Calculations on a freestanding Hf0.5Zr0.5O2 membrane with (001) faces and 6 cation layers, derived from the antipolar orthorhombic Pbca polymorph (10.0 × 5.2 × 5.1 Å cell setting, Hf/Zr ordered in alternate layers, 2 O removed per 53 Å² of each surface and 2 F added per atom removed) with one-shot HSE06 on r2SCAN+rVV10 orbitals and geometries (remark: not checked against measurements; the k-mesh can miss a band edge) yield an electron affinity (EA) based on the bulk conduction band edge, averaged over the top and bottom surfaces of 3.46 eV.